[rev-vdW-DF2] InGa₂P₃ (I4̄m2, No. 119), -1.2% axial strain in the [100] direction: conduction-band effective mass = 0.07 m0
[DFT-LDA] Ga₃AlN₄ (Cm, No. 8), (100) plane strained biaxially by +2%: conduction-band effective mass = 0.21 m0
[GGA-PBEsol] Sr₃ZrTi₂O₉ (P3̄m1, No. 164): conduction-band effective mass = 0.58 m0
[GGA-PBE] ScIn₂GaO₆ (R3, No. 146), (0001) plane strained biaxially by +1%: conduction-band effective mass = 0.26 m0
[r²SCAN+rVV10] InGa3TeSe3 (P3m1): conduction-band effective mass = 0.13 m0
[PBE+D3(BJ)] Al2TeSe (R3m) (remark: doubtful): conduction-band effective mass = 0.40 m0
[GGA-PBEsol] ScTaO₄ (Cmmm, No. 65) (remark: doubtful): conduction-band effective mass = 0.90 m0
[GGA-PBEsol] In₃AlB₂N₆ (Cm, No. 8), pressurized to 2.5 GPa: conduction-band effective mass = 0.22 m0
[r²SCAN+rVV10] CrPCl (P3m1, No. 156): conduction-band effective mass = 0.94 m0
[GGA-PBE] thiogallate-type CdAl₂S₄, pressurized to 6 GPa: conduction-band effective mass = 0.33 m0
[r2SCAN meta-GGA] Pb₆S₅Se (P3̄m1, No. 164), +4.5% biaxial strain in (0001), no Poisson relaxation: conduction-band effective mass = 0.19 m0
[LAK] Sr2CdWO6 (Imm2) (remark: doubtful): conduction-band effective mass = 2.12 m0